DFT results

crystal; system; theory; remark; transition-state energy of a proton's move on adsorption (relative to the separated reactants) [eV]
amorphous Ta2O5 with 4.7 OH/nm²; reaction O-H* + MoOF4 → O-MoF4(OH)*, surface cell area 1.27 nm²; r2SCAN+rVV10; "this method missed its lab check on barriers; a lower path may exist; a proton moves first, over the path's highest saddle; one patch of a glass that a learned potential made; the slab has a lower form"; -1.14